- Li6Mn5O10 (space group Cm): r2SCAN+U net moment 0.00 μB per atom
- Co3RhIr4 (space group Pmma): DFT-r2SCAN net moment 0.00 μB per atom
- Cs2Cu3CrF12 (space group R-3m): r2SCAN+U net moment 0.06 μB per atom
- C6H6MnN4S2 (space group P21/c): r2SCAN+rVV10 net moment 0.00 μB per atom
- TlBiMnCl6 (space group P-31c): r2SCAN+U+rVV10 net moment 0.00 μB per atom
- K3NpPu3S8 (space group R-3m): r2SCAN+rVV10 net moment 1.20 μB per atom
- CuMgF6 (space group R-3): DFT-r2SCAN net moment 0.00 μB per atom
- BaCu3Rh4O12 (space group Im-3): r2SCAN+U net moment 0.35 μB per atom